DFT results

Task: estimate the HSE06 result for the (Ge_{Al} + Si_{Al}) complex in α-aluminium oxide (charge -1, spin 1/2, about C3 symmetry, nucleus: Al with 6 O at 1.81 to 1.99 Å, 4.09 Å from the atom with the most spin, mean of 3 alike) (remark: this charge is never the stable one).
Answer: quadrupole coupling eQVzz/h of ²⁷Al -4.77 MHz, field-gradient asymmetry η 0.56 and net spin on the atom (in its Voronoi cell) 0.001 electrons

Q: What does PBEsol on HSE06 geometries give for the (Zr_{Al} + V_{N}) complex in aluminum nitride (charge -1, spin 1/2, about Cs symmetry, nucleus: Al with 3 N at 1.92 to 1.95 Å, 2.85 Å from the atom with the most spin, mean of 2 alike)?
A: The quadrupole coupling eQVzz/h of ²⁷Al is -4.35 MHz and the net spin on the atom (in its Voronoi cell) is 0.135 electrons.